Simulation summary

MeSO3H adsorbed on amorphous SiO2 with 2.1 OSiMe3 and 2.1 OH per nm², coverage 0.69 per nm², intact
functional: ωB97M-V//r2SCAN+rVV10
remark: not checked against measurements; distant slab atoms move, so it may depend on the cell's size; one small patch, and a learned potential made the glass; the surface is metastable, as it has a lower form
adsorption energy (negative if bound): -0.99 eV